First-principles data

With AK13, we obtain for wolframite-type ScNbO4 (P2/c) (+2% uniaxial strain along [001], other dimensions held) an average high-frequency dielectric constant of 5.047 and a directionally averaged long-wavelength refractive index of 2.247. Calculations on CsRbAgSb (Ama2) with PBEsol (remark: doubtful) yield an average high-frequency dielectric constant of 7.108 and a directionally averaged long-wavelength refractive index of 2.666. With HLE16, we obtain for tetragonal yttrium oxyfluoride (P4/nmm) (+3% shear strain between [110] and [001]) an average high-frequency dielectric constant of 3.008 and a directionally averaged long-wavelength refractive index of 1.734. In experiments on unstrained YOF (tetragonal, P4/nmm), the refractive index is 1.728 (at 589 nm, middle principal value). With PBEsol, we obtain for barium trisulfide (BaS$_{3}$) (Aea2) (+1.2% uniaxial strain along [010]) (remark: doubtful) an average high-frequency dielectric constant of 5.399 and a directionally averaged long-wavelength refractive index of 2.324. With PBEsol, we obtain for ZnY2O4 (Fd-3m) an average high-frequency dielectric constant of 4.274, a directionally averaged long-wavelength refractive index of 2.067 and a linear birefringence (e-ray index minus o-ray index) of 0.000. With PBEsol, we obtain for ordered Al$_{0.5}$Ga$_{1.5}$SiO$_{5}$ (Pnn2) an average high-frequency dielectric constant of 3.165 and a directionally averaged long-wavelength refractive index of 1.779. With AK13, we obtain for LiNbO3-type zinc metastannate an average high-frequency dielectric constant of 4.038 and a directionally averaged long-wavelength refractive index of 2.010. Calculations on RbGaSbH (P3m1) with PBEsol (remark: doubtful) yield an average high-frequency dielectric constant of 10.54 and a directionally averaged long-wavelength refractive index of 3.247. Calculations on LiCu$_{2}$VS$_{4}$ (P$\bar{4}$2m) with HLE16 (remark: doubtful) yield an average high-frequency dielectric constant of 4.274 and a directionally averaged long-wavelength refractive index of 2.067. Calculations on ordered MgTe$_{0.25}$Se$_{0.75}$ (P6$_{3}$mc) with PBEsol yield an average high-frequency dielectric constant of 5.005, an orientation-averaged phonon thermal conductivity at room temperature of 6.753 W m⁻¹ K⁻¹, a 300 K lattice thermal conductivity (LTC) transverse to the c axis of 6.362 W m⁻¹ K⁻¹, a κ$_{ph}$ ∥ c at room temperature of 7.533 W m⁻¹ K⁻¹, an isotropic average of the lattice thermal conductivity tensor at room temperature in the absence of isotopic disorder of 7.018 W m⁻¹ K⁻¹ and a directionally averaged long-wavelength refractive index of 2.237. With LDA, we obtain for NaScBi$_{2}$O$_{6}$ (R3) (+3% biaxial strain in the (0001) plane) (remark: doubtful) an average high-frequency dielectric constant of 7.181 and a directionally averaged long-wavelength refractive index of 2.680. Calculations on Sc$_{2}$InYN$_{4}$ (Cmmm) with PBEsol (remark: doubtful) yield an average high-frequency dielectric constant of 10.35 and a directionally averaged long-wavelength refractive index of 3.218. Calculations on Sr$_{3}$Y$_{4}$O$_{9}$ (R3) with PBEsol yield an average high-frequency dielectric constant of 3.978, a directionally averaged long-wavelength refractive index of 1.994 and a linear birefringence (e-ray index minus o-ray index) of 0.017. Calculations on Al$_{2}$S$_{2}$Se (I4$_{1}$md) with PBEsol yield an average high-frequency dielectric constant of 4.919, a directionally averaged long-wavelength refractive index of 2.218 and a linear birefringence (e-ray index minus o-ray index) of -0.057. With PBEsol, we obtain for CdMg2PbSSe2Te (P1) an average high-frequency dielectric constant of 7.152 and a directionally averaged long-wavelength refractive index of 2.674. With PBEsol, we obtain for SrTaF7 (P21/m) an average high-frequency dielectric constant of 2.514 and a directionally averaged long-wavelength refractive index of 1.585. Calculations on ordered Mg$_{0.5}$Zn$_{0.5}$S$_{0.75}$Se$_{0.25}$ (P3m1) (-1% uniaxial strain along [11-20]) with SOGGA yield an average high-frequency dielectric constant of 5.333 and a directionally averaged long-wavelength refractive index of 2.309. With SG4, we obtain for Al1 Cl5 H2 (P1) an average high-frequency dielectric constant of 2.336 and a directionally averaged long-wavelength refractive index of 1.528. Calculations on ordered Cd$_{0.25}$Zn$_{0.75}$Te (Amm2) with r2SCAN yield an average high-frequency dielectric constant of 7.817 and a directionally averaged long-wavelength refractive index of 2.796. Calculations on CaTi2O4-type magnesium aluminate (+2.25% uniaxial strain along [100]) with r²SCAN+D3(BJ)-ATM yield an average high-frequency dielectric constant of 3.109 and a directionally averaged long-wavelength refractive index of 1.763. In experiments on unstrained MgAl2O4 (Fd-3m), the electronic permittivity is 2.95 (square of refractive index, labelled sodium D line). In experiments on unstrained MgAl2O4 (spinel, Fd-3m), the refractive index is 1.719 (at 589 nm, natural mineral). With r2SCAN, we obtain for K2PbSe2O8 (R-3m) an average high-frequency dielectric constant of 3.078, a directionally averaged long-wavelength refractive index of 1.754 and a linear birefringence (e-ray index minus o-ray index) of -0.101. With r²SCAN+D3(BJ)-ATM, we obtain for Mg4BrClI6 (Cm) an average high-frequency dielectric constant of 3.653 and a directionally averaged long-wavelength refractive index of 1.911. With r2SCAN, we obtain for Be2Al2Si2P5N (P1) (remark: doubtful: differences from other cells or methods may come from unequal k-meshes, smearings or other settings) an average high-frequency dielectric constant of 8.540. With r2SCAN, we obtain for Tl$_{2}$ZrCl$_{4}$IBr (Cm) (+4.5% biaxial strain in the (001) plane, other dimensions held) an average high-frequency dielectric constant of 3.628 and a directionally averaged long-wavelength refractive index of 1.905. With r²SCAN+D4, we obtain for ordered Mg$_{0.75}$Zn$_{0.25}$Se (Amm2) (+2% biaxial strain in the (010) plane, other dimensions held) an average high-frequency dielectric constant of 4.514 and a directionally averaged long-wavelength refractive index of 2.125. Calculations on RbK2NaBr4 (P2/m) (+3% biaxial strain in the (001) plane) with AM05 yield an average high-frequency dielectric constant of 2.570 and a directionally averaged long-wavelength refractive index of 1.603. Calculations on CsKNa2Te2 (P4mm) with r2SCAN yield an average high-frequency dielectric constant of 3.910, a directionally averaged long-wavelength refractive index of 1.977 and a linear birefringence (e-ray index minus o-ray index) of -0.020. Calculations on ordered Ga$_{0.75}$Al$_{0.25}$P$_{0.25}$As$_{0.75}$ (Pmm2) (+1% biaxial strain in the (001) plane) with PBEsol (remark: doubtful) yield an average high-frequency dielectric constant of 12.03 and a directionally averaged long-wavelength refractive index of 3.468. Calculations on half-Heusler LiZnAs (F-43m) (at 6 GPa) with PBEsol (remark: doubtful) yield an average high-frequency dielectric constant of 11.42 and a directionally averaged long-wavelength refractive index of 3.380. Calculations on Ag$_{3}$TlTiS$_{4}$ (P$\bar{4}$3m) with r2SCAN yield an average high-frequency dielectric constant of 5.755, a directionally averaged long-wavelength refractive index of 2.399 and a linear birefringence (e-ray index minus o-ray index) of 0.000. With LDA, we obtain for RbMgSb (P4/nmm) (remark: doubtful) an average high-frequency dielectric constant of 7.819 and a directionally averaged long-wavelength refractive index of 2.796. Calculations on BeHgZnSe$_{3}$ (Imm2) with PBEsol (remark: doubtful) yield an average high-frequency dielectric constant of 8.758 and a directionally averaged long-wavelength refractive index of 2.959.